Calculated properties

crystal  symmetry  system  theory  remark  result
gaseous Co(SiH3)(CO)2  -  name: dicarbonyl(silyl)cobalt  ωB97M-V without VV10//ωB97X-D3(BJ)  a ground state's spin is unsure  net dipole moment 4.09 D
β-silicon nitride  P6_3/m  Ge_Si center, charge -2, atom: N with 2 Si at 1.69 Å and 1 Ge at 2.01 Å, 1.8 Å from the defect  r2SCAN ΔSCF  such values missed their lab check  N 1s core-level shift relative to the same site in the perfect crystal -2.12 eV; ΔEB(N 1s) relative to the perfect-crystal N site average -2.02 eV; N 1s initial-state CLS vs. the equivalent site in defect-free bulk -1.77 eV; final-state term of the N 1s CLS (referenced to the equivalent site in the defect-free bulk) -0.35 eV
TiSi (titanium monosilicide)  Pnma  B interstitial migration  PBEsol on rescaled r2SCAN geometries  not checked against measurements  activation barrier for 3D migration neglecting zero-point vibrational energy 2.11 eV; 3D diffusion barrier with r2SCAN zero-point correction 2.09 eV
a-InGaZnO (In:Ga:Zn = 4:1:1)  -  O atom (bonded to 2 In and 1 Ga at 1.90 to 2.19 Å), defect-free, quenched sample 2  HSE06 on r2SCAN geometries  such values missed their lab check; a learned potential made the glass  ¹⁷O quadrupolar coupling constant C_Q 4.70 MHz
two-atom system of uncharged Ne and K in free space  -  lowest electronic state found, head-on collision, by centre-of-mass energy  scalar-relativistic Hartree-Fock  not checked against measurements  closest-approach distance at 1000 eV 0.3849 Å; closest-approach distance at 3000 eV 0.2342 Å
α-germanium monoselenide  Pnma  H_i center  DD-RSH-CAM  this method missed its lab check  (+1/-1) defect level above the top of the valence band 0.89 eV; (+1/-1) defect level below the bottom of the conduction band 0.40 eV
anatase TiO2  I41/amd  interstitial Mg  DD-RSH-CAM  a lower state may be missing; this method missed its lab check on levels  PL FWHM (300 K, hole capture, initial charge +1) 0.71 eV
otherwise H-covered Si(001)-2×1, with one P atom in the nearest like top site that isn't bonded to the site  -  reaction SiH2Cl2(g) → SiH2Cl* + Cl* (dissociative adsorption) at the two atoms of one dimer (bare Si and bare Si), no H on P, 2.36 nm² cell  transition-state theory on r2SCAN+rVV10  this method missed its lab check on barriers  log10 k (s⁻¹) for barrier crossing from the adsorbed state, 800 °C 11.6; log10 k (s⁻¹) for barrier crossing from the adsorbed state, 1000 °C 11.6
otherwise clean Si(001)-2×1, with one Ga atom in the nearest like top site that isn't bonded to the site  -  reaction H* + H* → H2(g) (recombinative desorption) at neighbouring atoms of two dimers in one row (Si-H and Si-H), 2.36 nm² cell  r2SCAN+rVV10  a bare dimer is flat rather than buckled in some state  zero-point energy correction to the activation energy -0.10 eV; change in the reaction energy on including ZPE, with the products fully separated -0.17 eV
gas-phase reaction AlH2Br → AlH2 + Br  -  -  a collision-limit estimate on ωB97M(2)//PBE0-D3(BJ) with Lindemann falloff  not checked against measurements  log10 of the upper limit to the rate constant in s⁻¹ at 300 °C in 100 Pa of N2 -27.0
the aqueous half-reaction [VO(H2O)5]²⁺ + e⁻ ⇌ [V(OH)2(H2O)4]⁺  -  -  r2SCAN-D4/SMD//B3LYP-D4 with no outer waters and a literature proton hydration energy  the same calculation in ωB97M-V/SMD missed its lab check; the method's mean absolute error on like measurements is 0.26 V  standard potential E° vs. SHE 0.15 V
single Ru adatom on a free-standing pristine InSe monolayer  -  -  rev-vdW-DF2 on r2SCAN+rVV10 geometries  not checked against measurements; may not be converged; a trap on the path costs more to leave; this method shows no barrier at that structure  through-plane migration barrier across the sheet from the landing site -0.21 eV
ferroelectric Pca2_1 HfO2(001) film sandwiched between Mo(110) electrodes under short-circuit conditions  -  8 cation planes thick, bcc Mo strained to fit the film, abrupt single-domain model, polarization counted from cubic fluorite  PBEsol on r2SCAN+rVV10 geometries  the same calculation in r2SCAN+rVV10 missed its lab check; includes any change in the interface's bonding  change in electron barrier height on polarisation reversal (pointing away from the electrode minus towards it) -0.21 eV
TaSi2 (tantalum disilicide)  P6_222  Cu_i center  optB86b-vdW on r2SCAN geometries  not checked against measurements  solution energy of Cu relative to bulk Cu 2.51 eV
bare CoSi2(111), ending in a Si-Co-Si trilayer  -  C atom (in C2H5; bonded to 2 H and C, and to Si of the surface) of reacted ZnEt2 (split into C2H5Zn (on Co and Si) and C2H5 (on Si)), coverage 0.91 per nm²  PBEsol ΔSCF on r2SCAN+rVV10 geometries  not checked against measurements; other products may be lower  core-level C 1s binding-energy shift (relative to C bonded to 2 H, C and Zn in gaseous ZnEt2, after adding the adsorbate-free surface's work function) -1.00 eV
H-terminated Ge(110) (apart from the reaction site)  -  band of the symmetric Si-H stretch of SiH3 bonded to Ge (one mode per cell) at the reacting site after the step SiH4(g) → SiH3* + H* (at two bonded surface atoms (bare Ge and bare Ge)), 1.4 nm² cell  rev-vdW-DF2  the product may have lower forms  ν̃_harm 2124 cm-1
beryllium-substituted zincblende Al0.75Sc0.25N with a cation-site dopant fraction of 6.25% balanced by vacancies at 2.08% of the nitrogen positions  -  stress-free, one quasi-random Al33Sc12Be3N47 cell  r2SCAN+rVV10  not checked against measurements  lattice constant a 4.465 Å
the Al vacancy on Al-terminated C2/m CuAl(110)  -  ideal cut, lowest-energy termination, cell with β = 125°  RPBE + transition-state theory with r2SCAN vibrations  the same calculation in r2SCAN missed its lab check on pure metals' adatoms; a lower form of the defect may exist; this ideal face wouldn't be stable in equilibrium; the path runs obliquely to this direction  decimal logarithm of the defect diffusivity in cm²/s for surface migration across [1-10] at 300 °C -7.1; lg(δD) for surface mass transport, δD in cm³/s, T = 100 °C, across [1-10], stoichiometric crystal -21.3; lg(δD) for surface mass transport, δD in cm³/s, T = 300 °C, across [1-10], stoichiometric crystal -17.0; lg(δD) for surface mass transport, δD in cm³/s, T = 400 °C, across [1-10], stoichiometric crystal -15.8
SiO2 on Si0.75Ge0.25(001) strained to Si  -  Si dangling bond (backed by two Si and one Ge, a model of the Pb1 centre) near the interface, 1.0 Å into the Si0.75Ge0.25 from interface 1, total charge 0, reaction: Si-H + H2O → Si-OH + H2  r2SCAN+rVV10 + transition-state theory with a kT/h prefactor  one path at one site in one model; not checked against measurements  common logarithm of the forward rate coefficient in s⁻¹, with zero-point correction, at 125 °C -11.2; common logarithm of the forward rate coefficient in s⁻¹, with zero-point correction, at 400 °C -1.1
underdense amorphous InGaZnO4 of density 5.53 g/cm³  -  O atom (bonded to 1 Ga and 2 Zn; 3.81 Å from the defect) at interstitial H (charge +1; as a hydroxyl; nearest metals Ga at 2.5 Å, In at 2.7 Å, In at 2.7 Å, In at 2.8 Å and Zn at 3.1 Å)  HSE06 on r2SCAN geometries  such values missed their lab check; a learned potential made the glass  ¹⁷O quadrupolar coupling constant C_Q 5.67 MHz
N on O's site in amorphous In-Zn oxide (In:Zn = 1:3)  -  at an O site originally bonded to In at 2.08 Å, In at 2.11 Å, Zn at 2.15 Å, In at 2.35 Å, Fermi level at the conduction band minimum, against ½N2 and ½O2  HISS  a learned potential made the glass; not checked against measurements, and a related check on crystals missed; a single hole may be bound too weakly; one site in one model  defect formation energy, q = 0 4.45 eV
clean Si(111)-2×2 with adatoms  -  band of the symmetric Si-H stretch of SiH2 bonded to two Si (one mode per cell) at the reacting site after the step Si2H6(g) → Si2H5* + H* (at an adatom and the nearest rest atom (bare Si and bare Si)), 1.5 nm² cell  rev-vdW-DF2  not checked against measurements; the product may have lower forms  IR band intensity per simulation cell (electric field along the surface normal) 3.0 km/mol
cyclo[CH(Si)CHCHCHCH] adsorbed on Mo/Si-terminated tetragonal MoSi2(110)  -  -  rev-vdW-DF2  -  q_Bader(ads) -0.19 e; change in work function due to adsorption of one adsorbate per 1.25 nm² -0.41 eV; harmonic ν_max of the adsorbate 3133 cm-1
NiAl (nickel monoaluminide)  Pm-3m  in shear on (110) along [1-11], other stresses relaxed  r²SCAN  -  d(Ni–Ni) (most elongated Ni–Ni bond, shear strain γ = 17.5%) 3.204 Å; d(Ni–Ni) (most elongated Ni–Ni bond, shear strain γ = 21%) 3.278 Å; d(Ni–Ni) (most elongated Ni–Ni bond, shear strain γ = 24.5%) 3.349 Å; d(Ni–Ni) (most elongated Ni–Ni bond, shear strain γ = 28%) 3.418 Å; d(Ni–Ni) (most elongated Ni–Ni bond, shear strain γ = 28.9%) 3.434 Å; d(Ni–Ni) (most elongated Ni–Ni bond, shear strain γ = 29.8%) 3.451 Å